First-principles data

Formula & Symmetry & Case & Theory & Remark & Result \\
\hline
MgAuCu2 (100) surface & I4/mmm & slab thickness = 7.7 Å & DFT-PBEsol & - & theoretical band gap 0.00 eV \\
W & Im-3m & - & WC & - & density of states within about 0.4 eV of the Fermi level 0.545 states/eV per atom \\
TaW$_2$Mo & Fm-3m & neutral Ta monovacancy (V$_\text{Ta}$), 32-atom supercell, elemental reference states & AM05 & doubtful: it includes the strain energy of another functional's geometry & formation energy 5.05 eV \\
NiTl2OsO6 & Fm-3m & neutral O vacancy, 40-atom cell & DFT (r2SCAN) & not the ground state; doubtful: the moment doesn't fit the electron count, so bands are partly filled on this k-mesh & net spin moment of the cell 9.408 μB; largest spin moment on one atom 1.741 μB \\